We ran DFT-r2SCAN on the Ba2NiZn (0001) surface in R3m (non-spin-polarized) and found that its surface energy is 0.2 J/m2. When the La2Fe2Co15 (11-23) surface in R-3m is calculated with DFT-r2SCAN, the surface energy is 1.8 J/m2. We ran DFT-r2SCAN on the CuZn2GaS4 (101) surface in I-42m and found that its surface energy is 0.6 J/m2. We ran DFT-r2SCAN on the Sc3Ni3Ga (010) surface in Cmcm (non-spin-polarized) and found that its surface energy is 1.6 J/m2.